Formula  Space group  Functional  ⟨d⟩ from the Ti site to its 7 NNs [angstrom]
HfTiO4  Pc  PBEsol  2.115